- cuprite (Cu₂O), Li in an interstitial position: r²SCAN with HSE06 band edges unpaired-spin count for q = +1 0.00, unpaired-spin count for q = 0 1
- monoclinic Sr₂BiScO₆ (P2₁/c), substitutional Li on the Sr site: r²SCAN with HSE06 band edges (remark: further charges may be stable) unpaired-spin count for q = +2 1, unpaired-spin count for q = +1 0.00, unpaired-spin count for q = -1 0.00
- γ-Si₃N₄ (Fd-3m), N-on-Si antisite defect, Wyckoff position 8a (0.12, 0.12, 0.12): r²SCAN with HSE06 band edges (remark: further charges may be stable) unpaired-spin count for q = +1 0.00, unpaired-spin count for q = 0 1, unpaired-spin count for q = -1 0.00, unpaired-spin count for q = -2 1, unpaired-spin count for q = -3 0.00
- MgSc₂Se₄ spinel, native Sc interstitial: r²SCAN with HSE06 band edges unpaired-spin count for q = +3 0.00, unpaired-spin count for q = +2 1
- orthorhombic BaSiO₃ (P2₁2₁2₁), substitutional Fe on the Si site: r²SCAN with HSE06 band edges unpaired-spin count for q = +2 2, unpaired-spin count for q = 0 4, unpaired-spin count for q = -1 5, unpaired-spin count for q = -2 4, unpaired-spin count for q = -3 3
- stannite Cu₂ZnGeSe₄, Ge-on-Zn antisite defect: r²SCAN with HSE06 band edges (remark: further charges may be stable) unpaired-spin count for q = +2 0.00, unpaired-spin count for q = +1 1, unpaired-spin count for q = 0 0.00
- AgNO3 (R3c), Co on Ag's site: r²SCAN with HSE06 band edges (remark: further charges may be stable) unpaired-spin count for q = +2 0.00, unpaired-spin count for q = +1 3, unpaired-spin count for q = 0 2
- scheelite-type YVO₄, substitutional N on the O site: r²SCAN with HSE06 band edges (remark: further charges may be stable) unpaired-spin count for q = +3 0.00, unpaired-spin count for q = +2 1, unpaired-spin count for q = +1 0.00, unpaired-spin count for q = 0 1, unpaired-spin count for q = -1 0.00
- tetragonal NaLi₂CuBr₄ (I-42m), substitutional Mg on the Cu site: r²SCAN+rVV10 with HSE06 band edges (remark: further charges may be stable) unpaired-spin count for q = +1 0.00, unpaired-spin count for q = 0 1
- CuAu-I-type GaSb₀.₅As₀.₅, native As interstitial: r²SCAN+rVV10 with HSE06 band edges unpaired-spin count for q = 0 1, unpaired-spin count for q = -1 0.00
- CuMg2GaSe4 (I-42m), Mg vacancy: r²SCAN with HSE06 band edges (remark: further charges may be stable) unpaired-spin count for q = 0 2, unpaired-spin count for q = -1 1, unpaired-spin count for q = -2 0.00
- rhombohedral ordered Cd₀.₈Zn₀.₂Te (R3m), Te monovacancy, Wyckoff position 3a (0, 0, 0.15): r²SCAN+rVV10 with HSE06 band edges (remark: further charges may be stable) unpaired-spin count for q = +2 0.00, unpaired-spin count for q = 0 0.00, unpaired-spin count for q = -1 1
- trigonal CaMg₂Bi₂ (P-3m1), Bi monovacancy: r²SCAN+rVV10 with HSE06 band edges unpaired-spin count for q = +1 0.00, unpaired-spin count for q = 0 1, unpaired-spin count for q = -1 0.00
- monoclinic ordered Sc₀.₁₂₅Al₀.₈₇₅N (Cm), substitutional Si on the Al site, on the 4b lattice site at 0.25, 0.25, 0.5: r²SCAN with HSE06 band edges (remark: further charges may be stable) unpaired-spin count for q = +1 0.00, unpaired-spin count for q = 0 1
- triclinic ordered Hf₀.₅Zr₀.₅O₂ (P-1), substitutional Al on the Hf site: r²SCAN with HSE06 band edges unpaired-spin count for q = +1 0.00, unpaired-spin count for q = 0 1, unpaired-spin count for q = -1 0.00
- hexagonal Li2O2 (P63/mmc), Cl on O's site: r²SCAN with HSE06 band edges unpaired-spin count for q = +1 0.00, unpaired-spin count for q = 0 1, unpaired-spin count for q = -1 0.00